According to ωB97X-D3(BJ), the reactant complex (RC) for the abstraction ScBr3(g) + CH3(g) → ScBr2(g) + CH3Br(g) (2S+1 = 2) has a Sc-Br internuclear distance for the bond broken in going from reactants to products of 2.43 Å, a Mayer bond order of the Sc–Br bond broken in the reaction of 1.09, a C-Br bond distance (bond that forms during the reaction) of 3.69 Å and a Mayer bond index of the C-Br bond that the reaction creates of 0.00.
According to ωB97X-D3(BJ), the pre-reaction complex of the gas-phase protolysis ScBr3 + H2O2 → Sc(OOH)Br2 + HBr (2S+1 = 1) has a Sc-Br internuclear distance for the bond broken in going from reactants to products of 2.46 Å, a Mayer bond order of the Sc–Br bond broken in the reaction of 0.95, a H-O internuclear distance for the bond broken in going from reactants to products of 0.99 Å, a Mayer bond order of the H–O bond broken in the reaction of 0.92, a Sc-O bond distance (bond that forms during the reaction) of 2.18 Å and a Mayer bond index of the Sc-O bond that the reaction creates of 0.39.
According to ωB97X-D3(BJ), the encounter complex for gas-phase conversion of Sc(CH3)2Br and Al(CH3)3 into Sc(CH3)3 and Al(CH3)2Br by ligand exchange (2S+1 = 1) has a Sc-Br internuclear distance for the bond broken in going from reactants to products of 2.46 Å, a Mayer bond order of the Sc–Br bond broken in the reaction of 1.03, an Al-C internuclear distance for the bond broken in going from reactants to products of 2.11 Å, a Mayer bond order of the Al–C bond broken in the reaction of 0.58, a Sc-C bond distance (bond that forms during the reaction) of 2.24 Å and a Mayer bond index of the Sc-C bond that the reaction creates of 0.62.